DFT results

Formula & Symmetry & Case & Method & Remark & Ionization potential [eV] \\
\hline
RbNbAsO₅Cl & P4/nmm, no. 129 & (100) slab, d_slab = 10.0 Å & DFT-r2SCAN & - & 7.6 \\
BaH₂TeO₂F₄ & Pmn2₁, no. 31 & (100) slab, d_slab = 12.3 Å & DFT-r2SCAN & - & 7.2 \\
HfZr₂S₃Se₃ & - & freestanding sheet & DFT-r2SCAN & doubtful & 6.2 \\
NbGaF₆ & Fm3̄m, no. 225 & (001) slab, d_slab = 4.5 Å & DFT-PBEsol & - & 8.2 \\